α-cristobalite SiO<sub>2</sub>(101) slab with 4.9 single Si–OH groups per square nanometer of surface, reaction O-TaCl4* + H → O-TaCl3* + HCl (ligand's removal by a hydrogen atom; following O-H* + TaCl5 → O-TaCl4* + HCl; the grafted Ta is bonded to one O and one OH of the surface), 1.63 nm² supercell
functional: rev-vdW-DF2//r2SCAN+rVV10
remark: not checked against measurements; no other adsorption site was searched
adsorption energy before reaction (negative if bound): -0.07 eV

dimer-reconstructed Si(100)-(2×1) surface with each dimer atom capped by one Cl, etch step (*Ge)(*Si)SiCl2 + Cl(g) → (*Si)SiCl3 + *Ge• (Cl• breaking the Si-Ge back bond, from the Si side; once the site has reacted with 1 Cl2; Ge in place of one of the site's Si neighbours), 1.18 nm² surface cell
functional: r2SCAN+rVV10
remark: not checked against measurements; includes the strain of a crowded layer; without the halogen atom's spin-orbit coupling
adsorption energy before reaction (negative if bound): -0.44 eV
reaction energy (from the separated reactants to the product): -2.66 eV

Si<sub>0.5</sub>Ge<sub>0.5</sub>(001)-2×1 with H surface coverage, in-plane lattice constant fixed to that of Si (ε = −2.0%), reaction BH3(g) + H* → BH2* + H2(g) (exchange with a surface group; the two bonds swap partners) at a surface Si atom, 2.36 nm² surface cell
functional: rev-vdW-DF2//r2SCAN+rVV10
remark: not checked against measurements; one random arrangement of the alloy
adsorption energy before reaction (negative if bound): -0.78 eV